First-principles data

Within DD-r2SCAN, a rhodium-for-hafnium substitution in m-hafnium(IV) oxide (total magnetic moment 1 μB for q = -4 and 0 μB for q = -5) (remark: one charge is never the lowest (negative U)) is found to have an E(−4/−5) - E_VBM of 5.66 eV and an E_CBM - E(−4/−5) of 0.92 eV.
Within rev-vdW-DF2, adsorbed Mo(NH)Cl3 on β-phase Mo2N(001) with a mixed Mo–N termination (remark: the program warned about an electronic state) is found to have a minimum Mo-Mo bond length between adsorbate and surface of 2.82 angstrom, a shortest Cl–Mo bond length between adsorbate and surface of 2.48 angstrom, a shortest N–Mo bond length between adsorbate and surface of 2.02 angstrom, a longest molybdenum-chlorine bond length in the adsorbate of 2.48 angstrom, an intra-adsorbate Mo–N bond length of 1.87 angstrom and an intra-adsorbate N–H bond length of 1.03 angstrom.
Within LAK on r2SCAN geometries, an H atom (of a hydroxyl; nearest O at 0.982 and 1.80 Å; its O has Zn at 2.02 Å (which has 4 O), Zn at 2.13 Å (5 O), In at 2.24 Å (6 O)) at interstitial H (charge +1; as a hydroxyl; nearest metals Zn at 2.3 Å, In at 2.6 Å, In at 2.6 Å, Zn at 2.6 Å and In at 2.9 Å) in a-In-Zn-O (cation ratio In:Zn = 2:1) (remark: such values missed their lab check, which had only other elements; a learned potential made the glass) is found to have a quadrupolar coupling C_Q(²H) of 0.240 MHz and an electric-field-gradient (EFG) asymmetry η of 0.05.
Within optB86b-vdW on r2SCAN geometries, vacancy-mediated migration of magnesium in copper dialuminide (CuAl2) (I4/mcm) (replacing aluminum, paired with a vacancy on the Al sublattice, rich limits from elemental solids or vacancy formation energy falling to zero, secondary compounds ignored) (remark: the same calculation in r2SCAN missed its lab check; an upper bound; diffusion in real samples may be far faster) is found to have a Q with thermal equilibrium vacancies (Cu-rich limit) of 1.60 eV and a Q with thermal equilibrium vacancies (Al-rich limit) of 1.84 eV.
an α-In2Se3-type monolayer of Ga2Se3 (at +1% biaxial strain, in a form that is polar, but stacked as AbBaC, on the polar form's lattice) was studied in r²SCAN (remark: not checked against measurements), where its energy relative to the polar form equals 5.89 meV per 5-atom cell.
the C–H activation step 1,3-CHD(ad) → c-CH2CHCHCHCHCH(ad) + H(ad) on rhodium (111) (chd: 1,3-cyclohexadiene) was studied in harmonic transition-state theory on optB88-vdW//rev-vdW-DF2 (remark: the same calculation in rev-vdW-DF2 missed its lab check on barriers; the saddle is mainly another motion than the bond's breaking), where its base-10 logarithm of the forward reaction rate constant in s⁻¹ at 200 °C equals 9.9, its base-10 logarithm of the forward reaction rate constant in s⁻¹ at 300 °C equals 10.4, its base-10 logarithm of the forward reaction rate constant in s⁻¹ at 400 °C equals 10.8, its base-10 logarithm of the per-site reverse rate constant in s⁻¹ at 300 °C and unit coverages equals 4.8 and its log10 of the reaction probability per gas-surface collision at 300 °C equals 0.0.
Within r2SCAN + SOC + Boltzmann transport with a constant mean free path, BaPt5 (P6/mmm) (geometry optimized at the r²SCAN level) (remark: the same calculation in r2SCAN missed its lab check; the mean Hall coefficient's sign depends on the scattering that is assumed; may not be converged) is found to have a weak-field ordinary Hall coefficient at 295 K with the magnetic field along the a axis of -0.677 ×10⁻¹⁰ m³/C, a normal Hall coefficient at 295 K in a weak magnetic field parallel to c (negative for n-type conduction) of 2.56 ×10⁻¹⁰ m³/C and a low-field ordinary Hall constant at 295 K, averaged over field directions (positive if hole-like) of 0.402 ×10⁻¹⁰ m³/C.
Within r²SCAN, a free-standing 0.59 nm thick (101) film of tungsten silicide (WSi2) (I4/mmm) (slab of 6 atomic layers cleaved to leave Si 0.99 Å above the underlying W plane on each face) is found to have an optimized spacing between layers 1 and 2, counted from the top surface of 0.900 angstrom, an optimized spacing between layers 2 and 3, counted from the top surface of 0.928 angstrom and an optimized spacing between layers 3 and 4, counted from the top surface of 1.006 angstrom.
the P42/mnm phase of SnO2 in which tungsten substitutes for 3.12% of the tin atoms (8.6×10²⁰ dopants per cm³) (neutral dopants in a periodic supercell, undoped r2SCAN lattice parameters, without SOC) was studied in TASK on r2SCAN geometries (remark: not checked against measurements; dopant states pin the Fermi level, so the carrier count is an estimate), where its energy shift of the top of the valence band on doping, with the cores of the host atoms lined up equals -0.031 eV, its valence-band-edge spectral weight after doping equals 99 %, its W contribution to the valence band maximum equals 0.0 %, its VBM exchange splitting ΔEex (minority − majority) equals -0.004 eV, its shift of the conduction band minimum on doping, referenced to the host atomic cores equals 0.046 eV and its spectral weight retained by the conduction band edge equals 97 %.
Within B3LYP-D4/C-PCM with no outer waters, aqueous [Co(SO4)(OH)(H2O)4]⁻ (octahedral, quartet, ligand bound by 1 sulfuryl O; ligand, in any protonation state: sulfate) is found to have a d(O–H) of the most positively charged hydrogen of 0.971 angstrom, a zero point energy EZP of 334.9 kJ mol⁻¹ and a co-ordination number of the cobalt centre of 6.
An O atom (bonded to 3 Ga; 3.79 Å from the defect) at interstitial H (charge -1; as a hydroxyl; nearest metals Ga at 2.4 Å, In at 2.7 Å, In at 2.8 Å, Zn at 3.0 Å and In at 3.0 Å) in a-InGaZnO (In:Ga:Zn = 1:1:2) was studied in HSE06 on r2SCAN geometries (remark: such values missed their lab check; a learned potential made the glass; it may ionize in a larger cell; metals trap two of the electrons, and in HSE06 such forms are almost never as stable as charge +1; includes a lasting rearrangement of the glass), where its C_Q(¹⁷O) equals 5.91 MHz.
Within PBE0-D3(BJ)//ωB97X-D3(BJ), dissociative electron capture by gaseous MoCl(CO) to give Mo(CO) + Cl⁻ (remark: not checked against measurements) is found to have a 0 K thermochemical threshold energy of 1.23 eV.
Within HSE06 on r2SCAN+rVV10 geometries, rutile TiO2 with 3 Sc for Ti and 1 interstitial Sc in 16 formula units (lowest arrangement found, stress-free, space group P1) (remark: not checked against measurements; the rutile cell can't hold a distortion that may lower it) is found to have a calculated bandgap of 3.97 eV.
Within DD-PBE0, the O-site N dopant in amorphous InGaZnO (In/Ga/Zn = 1/4/1) (O site originally coordinated by two Ga at 1.87 and 2.10 Å and one In at 2.18 Å) (remark: a learned potential made the glass; not checked against measurements, and a related check on crystals missed; a single hole may be bound too weakly; one site in one model) is found to have an E_CBM - E(+1/0) of 2.03 eV, an E_CBM - E(0/−1) of 0.76 eV, an E(+1/0) - E_VBM of 1.98 eV and an E(0/−1) - E_VBM of 3.26 eV.
The recoil ejection of Al from the surface of bare α-Al2O3(0001) (kick 25° from the outward normal at a random open azimuth to the Al atom, which has 3 Al-O bonds to the surface and is outermost, 1.37 nm² cell at 0 K) was studied in r²SCAN (remark: not checked against measurements), where its ΔE for removal of neutral Al to infinity (all atoms frozen) equals 14.37 eV.
Within r²SCAN, a Ga atom (bonded to 4 O; 3.06 Å from the defect) (the higher in coupling of 2 such) at interstitial H (charge +1; as a hydroxyl; nearest metals Ga at 2.4 Å, Ga at 2.4 Å, Zn at 2.4 Å, Ga at 2.7 Å and Zn at 2.8 Å) in a-InGaZnO (In:Ga:Zn = 1:2:1) (remark: such values missed their lab check; a learned potential made the glass) is found to have a ⁷¹Ga QCC (C_Q) of 22.7 MHz and an electric-field-gradient (EFG) asymmetry η of 0.36.
An O atom (bonded to 3 In and 1 Zn; 3.29 Å from the defect) at interstitial H (charge -1; as H on metal; nearest metals In at 1.7 Å, In at 2.1 Å, In at 3.1 Å, In at 3.5 Å and Ga at 4.0 Å) in amorphous In-Ga-Zn oxide (In:Ga:Zn = 3:1:1) was studied in r²SCAN (remark: not checked against measurements; a learned potential made the glass; usually not the lowest form at this charge; includes a lasting rearrangement of the glass; without the cell's charged background, about 0.2 eV higher per unit of positive charge; with the core hole its sign may differ), where its initial-state O 1s core-level shift (CLS) from the mean O binding energy in the defect-free film equals -0.04 eV and its initial-state O 1s core-level binding energy shift relative to the same atom in the defect-free structure equals -0.09 eV.
A Zn atom (bonded to 5 O; 3.93 Å from the defect) at interstitial H (charge +1; as a hydroxyl; nearest metals Zn at 2.2 Å, In at 2.6 Å, Ga at 2.7 Å, In at 2.8 Å and Ga at 2.9 Å) in amorphous InGaZnO4 (a-InGaZnO4) was studied in HSE06 on r2SCAN geometries (remark: such values missed their lab check; a learned potential made the glass), where its ⁶⁷Zn quadrupolar coupling constant C_Q equals 18.7 MHz.
Interstitial sodium in cubic scandium sesquioxide was studied in DD-RSH-CAM (remark: a lower state may be missing; the carriers may be the host's own; the host's gap may be too wide; this method missed its lab check), where its E(+1/0) - E_VBM equals 6.10 eV and its E_CBM - E(+1/0) equals 1.18 eV.
Nb on Si's site in GeSi3 (P-4m2) (an ordered alloy, on the 2g site with 2 Si + 2 Ge neighbours at a mean 2.38 Å) was studied in DD-RSH-CAM (remark: this method missed its lab check), where its max. stable charge state q equals 1 e and its lowest stable charge state equals -1 e.
Vacancy-mediated migration of gold in nickel monosilicide (NiSi) (Pnma) (at a Si lattice site with a paired Si vacancy, cell axes ordered b < a < c) was studied in r²SCAN, where its Bader charge on Au at the saddle point equals -0.61 e, its local magnetic moment on Au in the transition state equals 0.0 Bohr magnetons, its saddle-point relaxation volume equals 4.4 Å³, its closest Au-Si contact in the saddle-point configuration equals 2.43 angstrom and its closest Au-Ni contact in the saddle-point configuration equals 2.50 angstrom.
Within B2GP-PLYP-D3(BJ)//ωB97X-D3(BJ), gaseous NFBr2 (name: dibromofluoroamine) (remark: not checked against measurements) is found to have an adiabatic ionization potential of 9.76 eV, an electron affinity (vertical) of 1.15 eV, an AEA to a markedly elongated anion structure of 2.39 eV and a vertical electron detachment energy of the strongly stretched anion of 3.38 eV.
AlCpCl2 adsorbed on Al/Co-terminated CoAl(110) was studied in detailed balance with unit sticking on rev-vdW-DF2 (remark: this method missed its lab check on binding energies), where its lg(k_des/s⁻¹) at T = 200 °C equals -14.8, its lg(k_des/s⁻¹) at T = 300 °C equals -8.9 and its lg(k_des/s⁻¹) at T = 400 °C equals -4.8.
m-Hf0.5Zr0.5O2 (space group P21/c) with substitutional Y at 3.12% and Gd at 3.12% of cation sites plus charge-compensating vacancies at 1.56% of O sites (σ = 0, single SQS configuration, Hf15Zr15YGdO63) was studied in r2SCAN+rVV10, where its mean Born charge of yttrium equals 3.93 e, its mean Born charge of hafnium equals 5.14 e, its mean Born charge of zirconium equals 5.23 e, its mean Born charge of gadolinium equals 3.93 e and its mean Born charge of oxygen equals -2.59 e.